| Formula | Space group | Case | Functional | Remark | Result |
|---|---|---|---|---|---|
| clean (111) facet of Cu | - | reaction Hf(NEtMe)4 → C12H31HfN4* + H* (by C-H scission; Hf(NEtMe)4 = tetrakis(ethylmethylamido)hafnium) at a full inhibitor layer of acetic acid (bound by AcOH → C2H3O2* + ½ H2; 6.7 per nm²), less one molecule per cell,, surface cell area 1.48 nm² | rev-vdW-DF2//r2SCAN+rVV10 | not checked against measurements; a product has no bond to the surface, and might desorb; the inhibitors move aside, over an unknown barrier | reaction energy from the separated reactants to the adsorbed products 0.17 eV |
| free-standing (011) slab of polar orthorhombic (Pca21) ZrO2 with 8 cation layers | - | polarization along c, 1 NH2⁻ adsorbed on the positive surface and 1 H⁺ on the negative surface per 38 Å² cell | r2SCAN+rVV10 | not checked against measurements; rough, as the bare film leaves this phase | reaction energy relative to the bare film per pair of charges added to the surfaces, with uptake of NH3 (negative if favorable) -0.402 eV |
| dissociation of adsorbed CF3CHO into adsorbed CF3CO and H on Ir(211) | - | - | optB88-vdW//rev-vdW-DF2 | not checked against measurements | ΔE of reaction with adsorbates at infinite separation -0.49 eV |
| unsupported (100) nanosheet comprising 8 cationic layers of t-HfO2 (P42/nmc) | - | Miller indices referred to a 3.6 × 3.6 × 5.2 Å cell, under -3% biaxial strain, clean surfaces | r2SCAN+rVV10 | not checked against measurements | xx component of the bulk stress tensor at equal strain (x along the 5.00 Å in-plane cell vector, positive for tension) -13.10 GPa; in-plane normal stress of the equally strained bulk transverse to the 5.00 Å lattice vector (positive in tension) -9.96 GPa; absolute in-plane shear stress of the equally strained bulk along the 5.00 Å lattice vector 0.05 GPa |
| gas-phase reaction MoCpEt(CO)3 + SiH4 → MoCpH(CO)3 + SiH3Et | - | - | ωB97M-V//PBE0-D3(BJ) | not checked against measurements | molar enthalpy of reaction, Δ_rH_m, at 298 K -77.1 kJ/mol; ΔG_rxn at 298 K and 1 bar -91 kJ/mol; ΔG_rxn at 500 K and 1 bar -101 kJ/mol; ΔG_rxn at 700 K and 1 bar -111 kJ/mol |
| gas-phase reaction BH2(nPr) → BH + C3H8 | - | - | transition-state theory on CCSD(T)//PBE0-D3(BJ) | not checked against measurements | log10 k_uni (s⁻¹) in the high-pressure limit at 200 °C -29.1; log10 k_uni (s⁻¹) in the high-pressure limit at 300 °C -21.7; log10 k_uni (s⁻¹) in the high-pressure limit at 400 °C -16.4 |
| w-GaN:Sc with Sc at 29.2% of cation sites | - | no applied stress, one SQS realization with cell contents Ga34Sc14N48, uniformly poled (one domain) | HSE | not checked against measurements | elastic stiffness C11 300 GPa; elastic stiffness C12 138 GPa; elastic stiffness C13 120 GPa; elastic stiffness C33 261 GPa; elastic stiffness C44 83 GPa |
| SrNb4O6 | P4/mmm | crystal structure from r2SCAN | HSE | - | areal ballistic conductance for transport normal to the (001) plane 0.0327 ×10¹⁵ S/m²; areal ballistic conductance for transport normal to the (100) plane 0.331 ×10¹⁵ S/m²; areal ballistic conductance for transport normal to the (110) plane 0.328 ×10¹⁵ S/m²; areal ballistic conductance for transport normal to the (101) plane 0.321 ×10¹⁵ S/m²; areal ballistic conductance for transport normal to the (111) plane 0.323 ×10¹⁵ S/m² |
| an O vacancy with added N near the interface of amorphous HfO2 on monolayer WSe2 | - | 2.0 Å into the amorphous HfO2 from interface 1 | HSE06+D3(BJ) | one site in one model | total spin magnetization in charge state +1 0.00 Bohr magnetons; shortest bond length of the N atom, to O, charge state +1 1.455 Å; intrinsic atomic orbital (IAO) partial charge of N in charge state +1 -0.57 e |
| MoN | Pnma | diffusion of interstitial Al, b < c < a | optB86b-vdW on r2SCAN geometries | not checked against measurements; the perfect host can distort, which makes this less sure | diffusion barrier along [010] 2.35 eV; activation energy for migration in three dimensions 2.58 eV; E_sol of Al at the highest saddle point (μ_Al = E_bulk) 8.60 eV |
| AuAl | P21/m | - | RPBE + Boltzmann transport | the same calculation in r2SCAN missed its lab check | electron mean free path at 295 K, as ρλ over the phonon-limited resistivity, xx, along a 10.1 nm; effective electron mean free path at 295 K, ρλ divided by phonon-limited ρ, along b (yy) 10.3 nm; phonon-limited electron mean free path along zz at 295 K, estimated as ρλ/ρ 11.8 nm; current-weighted electron mean free path at 295 K, xx, along a 10.7 nm; electron MFP weighted by current contribution, yy component along b, T = 295 K 11.6 nm; electron MFP weighted by current contribution, zz component, T = 295 K 12.9 nm |
| unimolecular decomposition of TiF4(NH3)(g) to TiF3(NH3)(g) and F(g) | - | - | B2GP-PLYP-D3(BJ)//ωB97X-D3(BJ) | not checked against measurements | bond dissociation energy at 0 K 5.43 eV |
| clean TiN(100) | - | reaction [C2H6N]* + Ru(EtCp)2 → EtCp* + [C2H6N]Ru(EtCp) (Ru(EtCp)2 = bis(ethylcyclopentadienyl)ruthenium) at a full inhibitor layer of bis(dimethylamino)dimethylsilane (bound by SiMe2(NMe2)2 → SiC4H12N* + C2H6N*; 1.1 per nm²), less one molecule per cell,, 10 Pa gas pressure, 1.78 nm² cell | transition-state theory on rev-vdW-DF2//r2SCAN+rVV10 | not checked against measurements; from a constrained structure, not a true saddle; with estimated vibrations | log10[k(250 °C)/s⁻¹] for the adsorbed precursor state reacting -11.8 |
| bare W(110) | - | reaction HfCpCl3 → Hf(C5H5)Cl2* + Cl* (HfCpCl3 = trichloro(cyclopentadienyl)hafnium) at a full inhibitor layer of acetic acid (bound by AcOH → C2H3O2* + ½ H2; 7.4 per nm²), less one molecule per cell,, 1.48 nm² cell, gas at 10 Pa | transition-state theory on rev-vdW-DF2//r2SCAN+rVV10 | not checked against measurements; a product has no bond to the surface, and might desorb; its electronic state is in doubt; the inhibitors move aside, over an unknown barrier; the product can fall back, so it assumes a further step that takes 1 s; with estimated vibrations | log10(net TOF / s⁻¹) at 150 °C, without competing reactions -33.2; log10(net TOF / s⁻¹) at 250 °C, without competing reactions -29.7; log10(net TOF / s⁻¹) at 350 °C, without competing reactions -27.3 |
| surface of amorphous InGaZnO4, initially clean, on which O atoms at an areal density of 6.0 nm⁻² have each been replaced with 2 Br | - | 1.16 nm² supercell | r2SCAN+rVV10 | a rebuilt layer, which a real surface needn't reach; one patch of a glass that a learned potential made | ⟨q_Bader⟩ before modification, lifted surface In bonded to 3 added Br 1.84 e; final mean Bader charge on lifted surface In with 3 bonds to added Br 1.57 e; avg. In–O backbond length, pre-modification (only bonds left intact, raised surface In with 3 added Br attached) 2.001 Å; average length of the remaining back bonds to O on the modified surface, for lifted surface In binding 3 added Br 2.050 Å |
| gas-phase dissociative ionization e⁻ + Nb(NtBu)H3 → NbH3⁺ + NtBu + 2 e⁻ | - | - | B2GP-PLYP-D3(BJ)//ωB97X-D3(BJ) | not checked against measurements | 0 K thermochemical limit for the reaction 14.40 eV |
| an isolated pair of neutral N and Cd atoms | - | lowest electronic state found, classical scattering by the repulsive part of the potential, by centre-of-mass energy | scalar-relativistic CCSD(T) | not checked against measurements | transport cross-section σtr at E = 100 eV 2.75 Å²; transport cross-section σtr at E = 300 eV 1.60 Å²; transport cross-section σtr at E = 1000 eV 0.799 Å²; transport cross-section σtr at E = 3000 eV 0.357 Å² |
| gaseous HfCl4(NMe3) | - | name: tetrachloro(trimethylamine)hafnium | ωB97X-D3(BJ) | - | zero-point vibrational energy (ZPVE) 3.530 eV |
| amorphous multicomponent oxide with In, Ga and Zn cations in a mole ratio of 5:1:6 | - | Zn atom (bonded to 4 O at 1.95 to 2.10 Å), defect-free quenched configuration #2 | HSE06 on r2SCAN geometries | such values missed their lab check; a learned potential made the glass | C_Q(⁶⁷Zn) -22.3 MHz |
| anti-CdI2-type Ti2O | P-3m1 | r2SCAN structure | LAK + Boltzmann transport with a constant mean free path | not checked against measurements | transverse orbital magnetoresistance ratio averaged over three axes for field times mean free path of 100 T nm 0.61 %; transverse orbital magnetoresistance ratio averaged over three axes for field times mean free path of 1000 T nm 20 %; relative resistivity change from orbital motion in a longitudinal magnetic field, averaged over three axes at Bℓ = 100 T nm 0.33 %; relative resistivity change from orbital motion in a longitudinal magnetic field, averaged over three axes at Bℓ = 1000 T nm 9.9 % |
| CaSi | Cmcm | interstitial N | GGA-PBEsol | not checked against measurements | ΔEf relative to the most stable N site (Ca-rich limit set by E_f = 0 for a native defect) 0.00 eV; ΔEf relative to the most stable N site (Si-rich limit set by E_f = 0 for a native defect) 0.00 eV; formation energy above that of the most favorable N site, for chemical potentials at the middle of their allowed range 0.00 eV |
| amorphous ZrF4 | - | reaction Zr* + 4 F* + 2 HCl(g) → Zr vacancy + ZrF2Cl2(g) + 2 HF(g) at a top Zr atom (originally bonded to 6 F), 1.39 nm² cell | RPBE//r2SCAN+rVV10 | r2SCAN+rVV10 missed its lab check on which materials etch; one site of one small amorphous model | ΔE_overall per atom removed 1.81 eV |
| ionizing collision of an electron with a free CF3Br molecule producing CF2Br + F⁺ + 2e | - | - | B2GP-PLYP-D3(BJ)//ωB97X-D3(BJ) | this method's mean absolute error is over its lab check's limit | 0 K thermochemical limit for the reaction 22.45 eV |
| polar o-Hf0.5Zr0.5O2 with 12.5% of the cations replaced by Gd and 3.12% of the O sites left vacant as compensation | - | Hf14Zr14Gd4O62 SQS (one configuration), (111) film, in-plane strain +2% biaxial, single domain, long axis labelled 1, polarization axis labelled 3 with its sense taken from the fluorite parent | GGA-PBEsol | not checked against measurements; the polar phase is strongly distorted; functionals disagree widely | piezoelectric modulus d33,f of a laterally clamped film along the surface normal 8.01 pm/V |
| the gas-phase dissociative ionization e⁻ + RhI(CO)2 → Rh(CO)2⁺ + I + 2 e⁻ | - | - | PBE0-D3(BJ)//ωB97X-D3(BJ) | not checked against measurements; a ground state's spin is unsure | 0 K thermochemical limit for the reaction 10.52 eV |
| acac* + HCOOH* → Hacac* + HCOO* on Mo(111) | - | Hacac: acetylacetone (enol), acac: acetylacetonate | rev-vdW-DF2 | not checked against measurements | ΔE of reaction with adsorbates at infinite separation 0.03 eV |
| Pt2ZrIn | Fm-3m | crystal structure from r2SCAN | r2SCAN+SOC | the lattice has imaginary phonons at 295 K in one or more functionals | vF (Fermi-surface average) 6.55 ×10⁵ m/s |
| gas-phase ion-pair dissociation e⁻ + Nb(O)H → NbO⁺ + H⁻ + e⁻ | - | - | r2SCAN-D4//ωB97X-D3(BJ) | not checked against measurements | 0 K thermochemical limit for the reaction 9.46 eV |
| Sb3 cluster on H-terminated Si(111) (one H per top Si atom) | - | - | r2SCAN+rVV10 | this method missed its lab check; reactions weren't searched for, so a lower one may exist | energy of the surface-bond-breaking configuration relative to the lowest-energy intact configuration -0.86 eV |
| epitaxial Nb strained to the in-plane lattice of Ag(100) | - | - | r2SCAN+rVV10 | - | ε∥ vs. own bcc (100) (+ tensile, − compressive) -12.5 %; εxx = εyy relative to fcc (100) at equal atomic volume (positive = tension) -1.8 % |
| adsorbed NH + adsorbed O → adsorbed OH + adsorbed N over Ru(0001) | - | - | optB88-vdW//rev-vdW-DF2 | not checked against measurements | ΔE of reaction with adsorbates at infinite separation 0.56 eV |
| D022 NbAl3 | I4/mmm | - | r2SCAN+rVV10//rev-vdW-DF2 | not checked against measurements | harmonic formation free energy at 200 °C -0.441 eV/atom; harmonic formation free energy at 300 °C -0.433 eV/atom; harmonic formation free energy at 400 °C -0.425 eV/atom |